Compound & Symmetry & Method & Formation energy per atom [eV/atom] \\
\hline
Pt3B2S6 & P6/m & r²SCAN & -0.37 \\
NaLaAg2(BO3)2 & P21/c & HSE06 & -2.08 \\
Al3CrZr24N32 & P-3m1 & r²SCAN & -1.68 \\
Y4AuN3 & R-3m & PBEsol & -1.52 \\
GaIrSe3 & P-3m1 & r2SCAN+rVV10 & -0.49 \\
Hf3Ge & P42/n & r²SCAN & -0.52 \\
ScTe3 & Cmcm & PBEsol & -0.74 \\
Nb4MoGe2P & I4/mcm & r²SCAN & -0.59 \\
Fe2B5C7 & Amm2 & PBEsol & 0.06 \\
W5Te2Se2S6 & P-6 & HSE06+D3 & -0.67 \\
Zr6TaSbO17 & Ima2 & r²SCAN & -3.33 \\
Na3AgCu4O8 & Pmm2 & r2SCAN+U & -0.95 \\
Na9Cr5O10 & P-3m1 & r²SCAN & -1.84 \\
CsMnBi & P4/nmm & r2SCAN+rVV10 & -0.40 \\
TaVC2 & R-3m & r²SCAN & -0.58 \\
Ti4B2C2O & P-3m1 & r²SCAN & -1.47 \\
InGa2N3 & Imm2 & r2SCANh & -0.44 \\
Ba2Gd2O5 & P4mm & r²SCAN & -3.21 \\
MnPdPt2O6 & P2/m & r2SCAN+U & -1.01 \\
Cs2SnGeTe4 & C2 & r2SCAN+rVV10 & -0.64 \\
CoGa2 & P4/mmm & r²SCAN & -0.20 \\
Rb2BaSnTe4 & I-42m & r2SCAN+rVV10 & -1.15 \\
Sc2VC2 & P-3m1 & r²SCAN & -0.56 \\
BeGa2O4 & I-42d & r²SCAN & -2.30 \\